Calculated properties

AlWTi2 (P4/mmm, no. 123); r2SCAN meta-GGA; near-Fermi-level density of states (DOS, window half-width ≈ 0.4 eV) 0.604 states/eV per atom